Calculated properties

| Crystal | Symmetry | System | Method | Cell volume per atom [Å^3/atom] |
|---|---|---|---|---|
| TaWC2 | C2/m | -2.25% biaxial strain in the (001) plane | PBEsol | 10.4 |
| Ga₃Al₂Sb₃Bi₂ | R3m | under biaxial strain of +1% in the (0001) plane | PBEsol | 30.4 |